The (100) facet of tetragonal BaRhGe$_{3}$ (I4mm) (slab thickness = 9.0 Å) was studied in MACE-MPA-0 (machine-learned potential), where its specific surface energy equals 0.66 J/m2. Within DFT (LDA), the (110) facet of tetragonal MgAgSn (I4/mmm) (slab thickness = 4.5 Å) is found to have an E$_{vac}$ − E$_{F}$ of 3.99 eV. The (11$\bar{2}$0) facet of trigonal Ta$_{3}$W$_{2}$Mo (P3m1) (slab thickness = 9.1 Å) was studied in DFT (r2SCAN), where its specific surface energy equals 2.91 J/m2. A neutral Pt vacancy in Rb2PtH6 (Fm-3m) (36-atom cell) was studied in DFT (PBEsol), where its calculated max. energy gap near E$_{F}$ equals 2.219 eV and its calculated energy separation between the highest filled and lowest empty states equals 2.219 eV. Within hybrid DFT (HSE06), a Ta-for-Mo substitution (site 2 of 3) in monoclinic WMo$_{3}$S$_{2}$Se$_{6}$ (Pm) (1 of 6 replaced) (remark: doubtful) is found to have a total magnetic moment per cell of 0.500 μB and a largest on-site spin moment of 0.086 μB. A neutral P vacancy (site 1 of 2) in trigonal In$_{2}$NP (P3m1) (relative to the pure elements, supercell of 32 atoms) was studied in DFT (r2SCAN), where its formation energy E$_{f}$ equals 1.26 eV. Sr2LaTaO6 (C2/m) was studied in MACE-MPA-0+D3(BJ) (machine-learned potential), where its θ$_{D}$ from elastic constants equals 361.1 K. A Br-for-O substitution (1-fold site) in trigonal BaTiV$_{2}$O$_{8}$ (P$\bar{3}$m1) (1 of 24 replaced) was studied in r2SCAN+D3(BJ)-ATM, where its total magnetic moment per cell equals 1 μB.